formula & theory & remark & result \\
\hline
single Re atom on free-standing graphene with a divacancy whose rim is decorated with one H on each of its 4 atoms & rev-vdW-DF2 on r2SCAN+rVV10 geometries & the same calculation in r2SCAN+rVV10 missed its lab check; a lower state that displaces an atom of the sheet isn't counted & energy at the global minimum site vs. adatom on the pristine sheet -3.01 eV \\
1T-SnS2 monolayer, free-standing, with adjacent upper-face and lower-face S vacancies at minimum separation and one Re atom & RPBE on r2SCAN+rVV10 geometries & the same calculation in r2SCAN+rVV10 missed its lab check & energy at the global minimum site vs. adatom on the pristine sheet -0.96 eV \\
individual Re atom on a free-standing 1H-MoSe2 membrane with a single-atom Mo vacancy & rev-vdW-DF2 on r2SCAN+rVV10 geometries & the same calculation in r2SCAN+rVV10 missed its lab check & energy at the global minimum site vs. adatom on the pristine sheet -10.63 eV \\
Re/1H-MoS2 monolayer with one upper-face S monovacancy (one Re atom, no substrate) & HSE06+rVV10 on r2SCAN+rVV10 geometries & the same calculation in r2SCAN+rVV10 missed its lab check & relative energy of the pass-through transition state (zero: adatom on pristine sheet) 0.09 eV \\
single Re adatom on free-standing monolayer h-BN with an H-terminated six-atom ring vacancy (6 rim atoms, one H each) & HSE06+rVV10 on r2SCAN+rVV10 geometries & the same calculation in r2SCAN+rVV10 missed its lab check; the path didn't fully converge & relative energy of the pass-through transition state (zero: adatom on pristine sheet) 0.32 eV \\